Computed values

According to PBE0-D3(BJ)//ωB97X-D3(BJ), the gas-phase reaction MoH2Cp2 + Si(OCH3)(OSiH3)3 → MoH(CH3O)Cp2 + SiH(OSiH3)3 (second reactant: a molecular model of a methoxy group; surface modeled: silica) (remark: not checked against measurements) has an enthalpy barrier at 298 K with respect to the free reactants on the singlet potential energy surface of 171.2 kJ mol⁻¹.